LiSr₃Sn in Cmcm
functional: r2SCAN+rVV10
ratio of the second-greatest to the greatest of the three principal plasma energies: 0.92
share of sunlight that a flat surface absorbs: 52 %
transmittance of daylight through a film 10 nm thick: 41 %
plasmonic quality −ε1/ε2 at 633 nm: 0.11
reflectance at 633 nm: 47 %
contrast of the reflectance between polarisations at 633 nm: 3 points

LaOsGe₃ in I4mm
functional: r2SCAN meta-GGA
ratio of the second-greatest to the greatest of the three principal plasma energies: 0.71
share of sunlight that a flat surface absorbs: 47 %
transmittance of daylight through a film 10 nm thick: 20 %
plasmonic quality −ε1/ε2 at 633 nm: 0.00
reflectance at 633 nm: 56 %
contrast of the reflectance between polarisations at 633 nm: 14 points

Na2Sr2Cd15 in R-3m
functional: r2SCAN meta-GGA
ratio of the second-greatest to the greatest of the three principal plasma energies: 0.83
share of sunlight that a flat surface absorbs: 24 %
transmittance of daylight through a film 200 nm thick: 0.00 %
plasmonic quality −ε1/ε2 at 555 nm: 1.26
reflectance at 555 nm: 76 %
contrast of the reflectance between polarisations at 555 nm: 9 points

Ni₆AlSi in P4/mmm
functional: r2SCAN meta-GGA
ratio of the second-greatest to the greatest of the three principal plasma energies: 1
share of sunlight that a flat surface absorbs: 33 %
transmittance of daylight through a film 10 nm thick: 18 %
plasmonic quality −ε1/ε2 at 633 nm: 0.46
reflectance at 633 nm: 68 %
contrast of the reflectance between polarisations at 633 nm: 0 points

Pr₂AgSi₃ in P6/mmm
functional: r2SCAN meta-GGA
ratio of the second-greatest to the greatest of the three principal plasma energies: 1
share of sunlight that a flat surface absorbs: 50 %
transmittance of daylight through a film 10 nm thick: 27 %
plasmonic quality −ε1/ε2 at 300 nm: 0.149
reflectance at 300 nm: 48 %
contrast of the reflectance between polarisations at 300 nm: 14 points

Mg₄Ir₇As₆ in Im3̄m
functional: r2SCAN meta-GGA
ratio of the second-greatest to the greatest of the three principal plasma energies: 1
share of sunlight that a flat surface absorbs: 53 %
transmittance of daylight through a film 10 nm thick: 23 %
plasmonic quality −ε1/ε2 at 300 nm: 0.00
reflectance at 300 nm: 41 %
contrast of the reflectance between polarisations at 300 nm: 0 points

ScMg₂Sn in I4/mmm
functional: r2SCAN+rVV10
ratio of the second-greatest to the greatest of the three principal plasma energies: 0.85
share of sunlight that a flat surface absorbs: 36 %
transmittance of daylight through a film 200 nm thick: 0.00 %
plasmonic quality −ε1/ε2 at 555 nm: 0.11
reflectance at 555 nm: 50 %
contrast of the reflectance between polarisations at 555 nm: 5 points

Fe₈Ir in I4/mmm
functional: r2SCAN meta-GGA
ratio of the second-greatest to the greatest of the three principal plasma energies: 0.92
share of sunlight that a flat surface absorbs: 39 %
transmittance of daylight through a film 10 nm thick: 23 %
plasmonic quality −ε1/ε2 at 250 nm: 0.71
reflectance at 250 nm: 56 %
contrast of the reflectance between polarisations at 250 nm: 2 points

Er₂V₂O₇ in Fd3̄m
functional: r2SCAN meta-GGA
remark: only rough, in a semimetal
ratio of the second-greatest to the greatest of the three principal plasma energies: 1

Sr₂PtAs₂ in C2/m
functional: r2SCAN meta-GGA
ratio of the second-greatest to the greatest of the three principal plasma energies: 0.43
share of sunlight that a flat surface absorbs: 60 %
transmittance of daylight through a film 200 nm thick: 0.00 %
plasmonic quality −ε1/ε2 at 555 nm: 0.00
reflectance at 555 nm: 34 %
contrast of the reflectance between polarisations at 555 nm: 23 points

Ba₂Ti₂O₅ in P4/mmm
functional: r2SCAN meta-GGA
ratio of the second-greatest to the greatest of the three principal plasma energies: 1
share of sunlight that a flat surface absorbs: 69 %
transmittance of daylight through a film 10 nm thick: 78 %
plasmonic quality −ε1/ε2 at 633 nm: 0.00
reflectance at 633 nm: 13 %
contrast of the reflectance between polarisations at 633 nm: 19 points

α-Co₂Si
functional: r2SCAN+rVV10
ratio of the second-greatest to the greatest of the three principal plasma energies: 0.75
share of sunlight that a flat surface absorbs: 42 %
transmittance of daylight through a film 10 nm thick: 23 %
plasmonic quality −ε1/ε2 at 633 nm: 0.07
reflectance at 633 nm: 58 %
contrast of the reflectance between polarisations at 633 nm: 5 points

Li4Pd3 in R-3m
functional: r2SCAN meta-GGA
ratio of the second-greatest to the greatest of the three principal plasma energies: 0.85
share of sunlight that a flat surface absorbs: 34 %
plasmonic quality −ε1/ε2 at 1064 nm: 1.03
reflectance at 1064 nm: 78 %
contrast of the reflectance between polarisations at 1064 nm: 7 points

G-phase Hf₆Co₁₆Ge₇
functional: r2SCAN meta-GGA
ratio of the second-greatest to the greatest of the three principal plasma energies: 1
share of sunlight that a flat surface absorbs: 42 %
transmittance of daylight through a film 10 nm thick: 19 %
plasmonic quality −ε1/ε2 at 633 nm: 0.00
reflectance at 633 nm: 57 %
contrast of the reflectance between polarisations at 633 nm: 0 points

Ni3Si in Pm-3m
functional: r2SCAN meta-GGA
ratio of the second-greatest to the greatest of the three principal plasma energies: 1
share of sunlight that a flat surface absorbs: 34 %
transmittance of daylight through a film 10 nm thick: 16.8 %
plasmonic quality −ε1/ε2 at 555 nm: 0.62
reflectance at 555 nm: 69 %
contrast of the reflectance between polarisations at 555 nm: 0 points

Ta₂C in Pbcn
functional: r2SCAN meta-GGA
ratio of the second-greatest to the greatest of the three principal plasma energies: 0.94
share of sunlight that a flat surface absorbs: 46 %
transmittance of daylight through a film 10 nm thick: 24 %
plasmonic quality −ε1/ε2 at 633 nm: 0.00
reflectance at 633 nm: 51 %
contrast of the reflectance between polarisations at 633 nm: 7 points

AlTi4N3 in P63/mmc
functional: r2SCAN+rVV10
ratio of the second-greatest to the greatest of the three principal plasma energies: 0.96
share of sunlight that a flat surface absorbs: 39 %
transmittance of daylight through a film 10 nm thick: 22 %
plasmonic quality −ε1/ε2 at 633 nm: 0.33
reflectance at 633 nm: 66 %
contrast of the reflectance between polarisations at 633 nm: 10 points

Ta2Mo in I4/mmm
functional: r2SCAN+rVV10
ratio of the second-greatest to the greatest of the three principal plasma energies: 1
share of sunlight that a flat surface absorbs: 36 %
transmittance of daylight through a film 10 nm thick: 21 %
plasmonic quality −ε1/ε2 at 633 nm: 0.00
reflectance at 633 nm: 55 %
contrast of the reflectance between polarisations at 633 nm: 1 points

MgAl₂Si₂ in P3̄m1
functional: r2SCAN meta-GGA
ratio of the second-greatest to the greatest of the three principal plasma energies: 0.94
share of sunlight that a flat surface absorbs: 52 %
transmittance of daylight through a film 10 nm thick: 14 %
plasmonic quality −ε1/ε2 at 633 nm: 0.00
reflectance at 633 nm: 49 %
contrast of the reflectance between polarisations at 633 nm: 6 points

ScNb₂C₃ in Pnma
functional: r2SCAN meta-GGA
ratio of the second-greatest to the greatest of the three principal plasma energies: 0.91
share of sunlight that a flat surface absorbs: 50 %
transmittance of daylight through a film 10 nm thick: 31 %
plasmonic quality −ε1/ε2 at 633 nm: 0.00
reflectance at 633 nm: 41 %
contrast of the reflectance between polarisations at 633 nm: 2 points

Y₃Ni₄B₄C₃ in I4/mmm
functional: r2SCAN meta-GGA
ratio of the second-greatest to the greatest of the three principal plasma energies: 1
share of sunlight that a flat surface absorbs: 48 %
transmittance of daylight through a film 10 nm thick: 24 %
plasmonic quality −ε1/ε2 at 633 nm: 0.00
reflectance at 633 nm: 51 %
contrast of the reflectance between polarisations at 633 nm: 15 points

Ca₂RuGe₂ in C2/m
functional: r2SCAN+rVV10
ratio of the second-greatest to the greatest of the three principal plasma energies: 0.76
share of sunlight that a flat surface absorbs: 53 %
transmittance of daylight through a film 10 nm thick: 34 %
plasmonic quality −ε1/ε2 at 633 nm: 0.00
reflectance at 633 nm: 44 %
contrast of the reflectance between polarisations at 633 nm: 17 points

Fe₂Co₃Si in Cmmm
functional: r2SCAN meta-GGA
ratio of the second-greatest to the greatest of the three principal plasma energies: 0.99
share of sunlight that a flat surface absorbs: 43 %
transmittance of daylight through a film 10 nm thick: 22 %
plasmonic quality −ε1/ε2 at 633 nm: 0.00
reflectance at 633 nm: 52 %
contrast of the reflectance between polarisations at 633 nm: 4 points

YPdZn in Pnma
functional: r2SCAN meta-GGA
ratio of the second-greatest to the greatest of the three principal plasma energies: 0.81
share of sunlight that a flat surface absorbs: 38 %
transmittance of daylight through a film 10 nm thick: 33 %
plasmonic quality −ε1/ε2 at 633 nm: 0.49
reflectance at 633 nm: 60 %
contrast of the reflectance between polarisations at 633 nm: 8 points

Ti₅O₂ in C2/m
functional: r2SCAN+rVV10
ratio of the second-greatest to the greatest of the three principal plasma energies: 0.65
share of sunlight that a flat surface absorbs: 45 %
transmittance of daylight through a film 10 nm thick: 22 %
plasmonic quality −ε1/ε2 at 633 nm: 0.00
reflectance at 633 nm: 54 %
contrast of the reflectance between polarisations at 633 nm: 2 points

Li₂Cu₃ in I4/mmm
functional: r2SCAN meta-GGA
ratio of the second-greatest to the greatest of the three principal plasma energies: 1
share of sunlight that a flat surface absorbs: 20 %
plasmonic quality −ε1/ε2 at 1064 nm: 1.92
reflectance at 1064 nm: 88 %
contrast of the reflectance between polarisations at 1064 nm: 25 points

La₄ZnTe₃ in Cmmm
functional: r2SCAN meta-GGA
ratio of the second-greatest to the greatest of the three principal plasma energies: 0.70
share of sunlight that a flat surface absorbs: 56 %
transmittance of daylight through a film 10 nm thick: 66 %
plasmonic quality −ε1/ε2 at 633 nm: 0.17
reflectance at 633 nm: 36 %
contrast of the reflectance between polarisations at 633 nm: 9 points

Ti₂ZnO in Cmcm
functional: r2SCAN meta-GGA
ratio of the second-greatest to the greatest of the three principal plasma energies: 0.98
share of sunlight that a flat surface absorbs: 42 %
transmittance of daylight through a film 10 nm thick: 20 %
plasmonic quality −ε1/ε2 at 633 nm: 0.00
reflectance at 633 nm: 53 %
contrast of the reflectance between polarisations at 633 nm: 8 points

Rh₇Pt₂ in P3̄1m
functional: r2SCAN meta-GGA
ratio of the second-greatest to the greatest of the three principal plasma energies: 1
share of sunlight that a flat surface absorbs: 16 %
transmittance of daylight through a film 10 nm thick: 11 %
plasmonic quality −ε1/ε2 at 633 nm: 1.15
reflectance at 633 nm: 82 %
contrast of the reflectance between polarisations at 633 nm: 0 points

Y4Co3Ga16 in P4/mmm
functional: r2SCAN meta-GGA
ratio of the second-greatest to the greatest of the three principal plasma energies: 1
share of sunlight that a flat surface absorbs: 41 %
transmittance of daylight through a film 10 nm thick: 14 %
plasmonic quality −ε1/ε2 at 633 nm: 0.00
reflectance at 633 nm: 58 %
contrast of the reflectance between polarisations at 633 nm: 5 points

NiP in Pbca
functional: r2SCAN+rVV10
ratio of the second-greatest to the greatest of the three principal plasma energies: 0.86
share of sunlight that a flat surface absorbs: 44 %
transmittance of daylight through a film 10 nm thick: 23 %
plasmonic quality −ε1/ε2 at 633 nm: 0.00
reflectance at 633 nm: 54 %
contrast of the reflectance between polarisations at 633 nm: 9 points

Zr₃N in R3̄c
functional: r2SCAN meta-GGA
ratio of the second-greatest to the greatest of the three principal plasma energies: 0.75
share of sunlight that a flat surface absorbs: 46 %
transmittance of daylight through a film 200 nm thick: 0.00 %
plasmonic quality −ε1/ε2 at 555 nm: 0.00
reflectance at 555 nm: 53 %
contrast of the reflectance between polarisations at 555 nm: 1 points